DFT results

PBEsol gives the (001) surface of MoPt [Pmma] (4.9 Å film) an E_vac − E_F of 5.19 eV.